Simulation summary

Calculations on CuN3(112) surface (space group No. 141) with r2SCAN+rVV10 (remark: perhaps lowered by a distortion) yield a surface energy γ of 0.3 J/m2.

With r2SCAN+rVV10, we obtain for Be2C(111) surface (space group No. 225) a surface energy γ of 1.7 J/m2.

With r2SCAN meta-GGA, we obtain for Pt7Ge(211) surface (space group No. 225) a surface energy γ of 1.6 J/m2.

Calculations on AgCuZnGeTe4(101) surface (space group No. 82) with r2SCAN meta-GGA yield a surface energy γ of 0.3 J/m2.

Calculations on the (001) surface of Zr3BiTe (space group P21/m) with r2SCAN+rVV10 yield a surface energy γ of 0.9 J/m2.

Calculations on Co2Be(103) surface (space group No. 139) with r2SCAN meta-GGA yield a surface energy γ of 2.6 J/m2.

Calculations on the (111) surface of In2Ir2O7 (space group Fd-3m) with r2SCAN+rVV10 yield a surface energy γ of 1.6 J/m2.

With r2SCAN meta-GGA, we obtain for the (100) surface of Mg3SbN (space group Pm-3m) a surface energy γ of 1.0 J/m2.

With r2SCAN+rVV10, we obtain for Tl6WO12(0001) surface (space group No. 148) a surface energy γ of 0.7 J/m2.

Calculations on Ca3Ni4Ge4(510) surface (space group No. 71) (no spin) with r2SCAN meta-GGA yield a surface energy γ of 0.8 J/m2.

Calculations on wurtzite-stannite Cu2ZnGeS4(010) surface with r2SCAN meta-GGA yield a surface energy γ of 0.3 J/m2.

Calculations on YWC2(103) surface (space group No. 62) with DFT (PBEsol) yield a surface energy γ of 2.1 J/m2.

With r2SCAN meta-GGA, we obtain for Nb2PdAl3(11-22) surface (space group No. 194) a surface energy γ of 2.3 J/m2.

With r2SCAN meta-GGA, we obtain for ZrHg(001) surface (space group No. 123) a surface energy γ of 1.7 J/m2.

Calculations on the (331) surface of Y16Rh15Sn (space group Fm-3m) with r2SCAN meta-GGA yield a surface energy γ of 1.4 J/m2.

With r2SCAN meta-GGA, we obtain for the (301) surface of Ba3AlO5 (space group I4/mcm) a surface energy γ of 0.7 J/m2.

With r2SCAN meta-GGA, we obtain for Zr4CoCu(001) surface (space group No. 97) a surface energy γ of 1.8 J/m2.

Calculations on the (11-1) surface of Ba8Pt8Te8SO47 (space group P1) with r2SCAN meta-GGA (remark: may be polar) yield a surface energy γ of 1.0 J/m2.

Calculations on Zr2TiN3(010) surface (space group No. 71) with r2SCAN meta-GGA yield a surface energy γ of 1.5 J/m2.

With r2SCAN+rVV10, we obtain for Sc5Ge2(100) surface (space group No. 15) a surface energy γ of 1.5 J/m2.

Calculations on Hf2ZnSb3(113) surface (space group No. 115) with r2SCAN meta-GGA yield a surface energy γ of 1.0 J/m2.

Calculations on the (0001) surface of AgBiP2Se6 (space group R-3) with r2SCAN+rVV10 yield a surface energy γ of 0.1 J/m2.

Calculations on the (013) surface of YNiCu (space group Pmma) (no spin) with r2SCAN meta-GGA yield a surface energy γ of 1.4 J/m2.

With r2SCAN meta-GGA, we obtain for the (001) surface of TaMn2B4 (space group Immm) a surface energy γ of 2.2 J/m2.

With r2SCAN meta-GGA, we obtain for V2RuGe(131) surface (space group No. 40) a surface energy γ of 2.4 J/m2.

With r2SCAN+rVV10, we obtain for alpha-HgS(10-10) surface a surface energy γ of 0.3 J/m2.

With r2SCAN meta-GGA, we obtain for the (311) surface of Au7Sb (space group Fm-3m) a surface energy γ of 0.6 J/m2.

With r2SCAN+rVV10, we obtain for ThNbGe2(101) surface (space group No. 62) a surface energy γ of 1.5 J/m2.

With r2SCAN+D4, we obtain for Th2C(0001) surface (space group No. 166) a surface energy γ of 0.9 J/m2.

Calculations on Ti2ReB2(111) surface (space group No. 127) with r2SCAN meta-GGA yield a surface energy γ of 3.6 J/m2.

Calculations on YCo2B2(103) surface (space group No. 139) (no spin) with r2SCAN meta-GGA yield a surface energy γ of 2.2 J/m2.

Calculations on Zn2AuGaO4(111) surface (space group No. 121) with r2SCAN meta-GGA (remark: perhaps lowered by a distortion) yield a surface energy γ of 0.7 J/m2.